## cyclo[C(CH2)CHCHCHCH](ads) + O(ads) → cyclo[C(CH)CHCHCHCH](ads) + OH(ads) on Ru(0001)
harmonic transition-state theory on optB88-vdW//rev-vdW-DF2 results
remark: the same calculation in rev-vdW-DF2 missed its lab check on barriers
log10 of the forward rate constant in site⁻¹ s⁻¹ at 200 °C and unit coverages: -5.4
log10 of the forward rate constant in site⁻¹ s⁻¹ at 300 °C and unit coverages: -2.1
log10 of the forward rate constant in site⁻¹ s⁻¹ at 400 °C and unit coverages: 0.2
log10 of the reverse rate constant in s⁻¹ at 300 °C, per site at unit coverages: 5.7

## ALD surface step NH3* + Cl* → NH2* + HCl* on Rh(111) with 4.0 nm⁻² of preadsorbed Cl, simulation cell of 1.01 nm² in the surface plane
harmonic transition-state theory on r2SCAN+rVV10//rev-vdW-DF2 results
remark: the same calculation in rev-vdW-DF2 missed its lab check on clean surfaces' barriers; only an estimate, as no saddle converged; the slab's lower magnetic state isn't used
log10 of the forward rate constant in site⁻¹ s⁻¹ at 200 °C and unit coverages: -4.7
log10 of the forward rate constant in site⁻¹ s⁻¹ at 300 °C and unit coverages: -1.6
log10 of the forward rate constant in site⁻¹ s⁻¹ at 400 °C and unit coverages: 0.5

## the reaction SiSiSi* → Si2* + Si* on Mo(110)
harmonic transition-state theory on optB88-vdW//rev-vdW-DF2 results
remark: the same calculation in rev-vdW-DF2 missed its lab check on barriers; no saddle, as the path falls straight to the products
log10 k_fwd (s⁻¹) at 200 °C: 7.6
log10 k_fwd (s⁻¹) at 300 °C: 8.5
log10 k_fwd (s⁻¹) at 400 °C: 9.1
log10 of the reverse rate constant in s⁻¹ at 300 °C, per site at unit coverages: 6.6

## the reaction Ir(EtCp)(cod)* + O* → Ir(cyclo[C(CHCH3)CHCHCHCH])(cod)* + OH* on Ir(111), cod: 1,5-cyclooctadiene
harmonic transition-state theory on rev-vdW-DF2 results
remark: this method missed its lab check on barriers
log10 of the forward rate constant in site⁻¹ s⁻¹ at 200 °C and unit coverages: 1.5
log10 of the forward rate constant in site⁻¹ s⁻¹ at 300 °C and unit coverages: 3.6
log10 of the forward rate constant in site⁻¹ s⁻¹ at 400 °C and unit coverages: 5.1
log10 of the reverse rate constant in s⁻¹ at 300 °C, per site at unit coverages: -18.4